First-principles data

PBEsol run on tetragonal Sn₂ZnBeAs₄ [I-42m, #121] finished: V/N = 23.5 Å3/atom
WC run on BiAs3Se6 [P21/m] finished: calculated energy band gap = 0.48 eV
vdW-DF2 run on trigonal SnMo₃S₆Se₂ [P3m1, #156], tin-site aluminum, 1 out of 4 (remark: doubtful: it includes the strain energy of another functional's geometry) finished: substitutional energy = -2.84 eV
LDA run on ScOBr [Pmmn], sheet, 1 layer finished: EA = 4.32 eV
r2SCAN+D3(BJ) run on trigonal SnV₃Se₈ [P-3m1, #164] finished: V/N = 21.9 Å3/atom
HSE06 run on orthorhombic ordered Zr₀.₅Ti₀.₅AsTe(100) surface [Imm2, #44], film thickness 7.2 Å (remark: doubtful: it includes the strain energy of another functional's geometry) finished: surface energy = 1.10 J/m^2
rev-vdW-DF2 run on orthorhombic ScGeTe₄ [Cmc2₁, #36], ultrathin sheet, 2L finished: calculated energy band gap = 0.00 eV
PBEsol run on trigonal CoRh₅(10-10) surface [P-3m1, #164], film thickness 9.2 Å finished: calculated energy band gap = 0.00 eV
r2SCAN run on cubic RuTaBa₂O₆ [Fm-3m, #225], tantalum-site niobium, 1 out of 4 finished: density of states within about 0.4 eV of the Fermi energy = 0.292 states/eV per atom, spin polarization near the Fermi level = -84.12 %, net magnetic moment of the simulation cell (spin only) = 4 μB, largest local spin magnetic moment μ_spin = 0.705 μB
PBEsol run on monoclinic Cu₇Ni₃(010) surface [C2/m, #12], film thickness 7.1 Å finished: density of states within about 0.2 eV of the Fermi energy = 0.795 states/eV per atom
MACE-MPA-0 (machine-learned potential) run on monoclinic AlNi₄Fe [C2/m, #12] finished: bulk modulus = 180 GPa
HSE12 run on tetragonal Al₃Co₄Ta(100) surface [I4/mmm, #139], film thickness 8.2 Å finished: density of states within about 0.2 eV of the Fermi energy = 0.264 states/eV per atom, spin polarization near the Fermi level = 9.46 %, largest local spin magnetic moment μ_spin = 1.669 μB
r2SCANh run on trigonal ordered Mg₀.₁₂₅Hg₀.₂₅Zn₀.₆₂₅S [P3m1, #156] finished: calculated widest band gap in the vicinity of the Fermi level = 1.697 eV, calculated E_gap (HOMO-LUMO) = 1.697 eV
r2SCAN run on monoclinic CrAgBaTe₃ [P2₁/m, #11], barium-site sodium, 1 out of 4 finished: lattice parameter a = 8.419 Å, b = 4.275 Å, unit-cell parameter c = 10.11 Å, avg. dopant–NN distance (15 neighbors) = 3.820 Å, volume change per atom = -1.677 %
PBEsol run on SrAu2Ga [P63/mmc] finished: density of states within about 0.4 eV of the Fermi energy = 0.465 states/eV per atom
LDA run on orthorhombic CoSi [Pnma, #62] finished: density of states within about 0.2 eV of the Fermi energy = 0.664 states/eV per atom, largest local spin magnetic moment μ_spin = 0.000 μB, spin polarization near the Fermi level = -12.43 %
LDA run on scheelite-type ZrSiO₄, silicon-site iridium, 12.5% Ir doping finished: net magnetic moment of the simulation cell (spin only) = 1 μB, largest local spin magnetic moment μ_spin = 0.557 μB
B1WC run on monoclinic BaN₃Cl [P2₁/m, #11], neutral antisite nitrogen on the chlorine sublattice, 30-atom supercell finished: calculated widest band gap in the vicinity of the Fermi level = 2.570 eV, calculated E_gap (HOMO-LUMO) = 2.570 eV, net magnetic moment of the simulation cell (spin only) = 2 μB, largest local spin magnetic moment μ_spin = 1.186 μB
HSE06 run on cubic RhV₇ [Im-3m, #229], rhodium-site platinum, 1 out of 4 finished: substitutional energy = -0.42 eV
HSE06 run on orthorhombic ordered Cd₀.₅Zn₀.₅S₀.₂₅Se₀.₇₅ [Amm2, #38], selenium-site tellurium (site 2 of 2), 1 out of 12 finished: calculated widest band gap in the vicinity of the Fermi level = 1.737 eV, calculated E_gap (HOMO-LUMO) = 1.737 eV
optPBE-vdW run on ZnS [P3m1], Be substituting for Zn (site 5 of 8), 1 in 24 finished: calculated widest band gap in the vicinity of the Fermi level = 2.187 eV, calculated E_gap (HOMO-LUMO) = 2.187 eV; vs experiment: undoped ZnS (phase not stated): band gap = 3.54 eV (bulk)
PET-MAD-S 1.6 (machine-learned potential) run on trigonal Zn₃Au₂ [P-3m1, #164] finished: enthalpy of formation = -0.21 eV/atom
PET-OMAD-S (machine-learned potential) run on tetragonal InCa₅ [P4/mmm, #123], neutral calcium monovacancy (site 3 of 3), 24-atom simulation cell, Ca-rich chemical potentials finished: defect formation enthalpy ΔHf = 0.95 eV
r2SCAN+D3(BJ) run on orthorhombic SbSBr [Pnma, #62], neutral antisite antimony on the sulfur sublattice, 24-atom supercell finished: mean outward relaxation of the nearest neighbours around the defect = 0.057 Å, greatest distance moved by any host atom = 0.228 Å